Calculated properties

[r²SCAN on r²SCAN+rVV10 geometries] AlN(0001) with 0.75 F per top-layer Al atom, Cl atom (bonded to Si, and to Al of the surface) of intact adsorbed SiMe3Cl, 1.00 nm⁻² coverage (remark: the slab has an unscreened polarization field; at best metastable, as a reacted form is lower; a bond of the surface opens): Q_Bader of Cl (ground state) = -0.76 e, q_Bader(Cl) with the core hole (hole charge included) = -0.04 e, adsorbate Bader electron gain in the core-hole state (overstates charge transfer) = 0.16
[r²SCAN on r²SCAN+rVV10 geometries] hydroxyl-covered monoclinic HfO₂(001) with a bridging OH density of 7.6 × 10¹⁴ cm⁻², Cl atom (in AlCl2; bonded to Al) of reacted AlCl3 (split into AlCl2 (on Hf and O) and Cl (on Hf)), 0.95 nm⁻² coverage (remark: other products may be lower): Q_Bader of Cl (ground state) = -0.81 e, q_Bader(Cl) with the core hole (hole charge included) = 0.03 e, adsorbate Bader electron gain in the core-hole state (overstates charge transfer) = 0.15
[r²SCAN on r²SCAN+rVV10 geometries] bare Ti(0001), Cl atom (bonded to 3 Ti of the surface) of the adsorbed product of the step WCl5 → WCl4* + Cl*, coverage 0.84 per nm² (remark: the product may have lower forms): Q_Bader of Cl (ground state) = -0.77 e, q_Bader(Cl) with the core hole (hole charge included) = -0.17 e, adsorbate Bader electron gain in the core-hole state (overstates charge transfer) = 0.45
[r²SCAN on r²SCAN+rVV10 geometries] bare Ni(111), Cl atom (bonded to 3 Ni of the surface) of the adsorbed product of the step MoCl5 → MoCl4* + Cl*, coverage 1.20 per nm² (remark: the product may have lower forms): Q_Bader of Cl (ground state) = -0.49 e, q_Bader(Cl) with the core hole (hole charge included) = -0.02 e, adsorbate Bader electron gain in the core-hole state (overstates charge transfer) = 0.64
[r²SCAN on r²SCAN+rVV10 geometries] bare θ-TaN(0001), ending in Ta, Cl atom (in Cl2Mo; bonded to Mo, and to 3 Ta of the surface) of reacted MoCl5 (split into Cl2Mo (on Ta) and 3 × Cl (on Ta)), 1.12 nm⁻² coverage (remark: the surface is metastable, as it has a lower form; other products may be lower): Q_Bader of Cl (ground state) = -0.71 e, q_Bader(Cl) with the core hole (hole charge included) = -0.23 e, adsorbate Bader electron gain in the core-hole state (overstates charge transfer) = 0.69
[r²SCAN on r²SCAN+rVV10 geometries] bare (101) surface of anatase TiO₂, Cl atom (bonded to Mo; one of 2 alike) of intact adsorbed MoOCl4, 0.86 nm⁻² coverage (remark: partly dissociated, with a bond stretched by over 18%; at best metastable, as a reacted form is lower): Q_Bader of Cl (ground state) = -0.41 e, spread of initial-state Cl 2p3/2 binding-energy shifts over like sites (maximum minus minimum) = 0.28 eV
[r²SCAN on r²SCAN+rVV10 geometries] TiN(111), with a full layer of O in the places of the next N, and H on one O in three, Cl atom (in Cl5Si2; bonded to Si; one of 5 alike) of the adsorbed product of the step O-H* + Si2Cl6 → O-Si(SiCl3)Cl2* + HCl (SiCl3 = trichlorosilyl), coverage 1.08 per nm² (remark: an idealized termination; the product may have lower forms; the hole is probably overscreened in this small cell; a charge-transfer final state, so the main line may lie higher): q_Bader(Cl) with the core hole (hole charge included) = -0.11 e, adsorbate Bader electron gain in the core-hole state (overstates charge transfer) = 0.65
[r²SCAN on r²SCAN+rVV10 geometries] bare Ta(110) slab, Cl atom (bonded to 3 Ta of the surface; one of 5 alike) of reacted Si2Cl6 (split into ClSi (on Ta), 5 × Cl (on Ta) and Si (on Ta)), 0.81 nm⁻² coverage (remark: other products may be lower): Q_Bader of Cl (ground state) = -0.70 e, q_Bader(Cl) with the core hole (hole charge included) = -0.14 e, adsorbate Bader electron gain in the core-hole state (overstates charge transfer) = 0.55, spread of initial-state Cl 2p3/2 binding-energy shifts over like sites (maximum minus minimum) = 0.12 eV